DFT results

formula; symmetry; case; functional; remark; result
TaN; P-62m; Ag migration by the interstitial mechanism; optB86b-vdW on r2SCAN geometries; "not checked against measurements; may not be converged with the cell's size"; transition-state solution energy of Ag, highest saddle, vs. elemental bulk Ag 12.65 eV
Zr; P63/mmc, #194; migration of the Zn interstitial; RPBE on r2SCAN geometries; "not checked against measurements; a lower path may be missing"; transition-state solution energy of Zn, highest saddle, vs. elemental bulk Zn 2.03 eV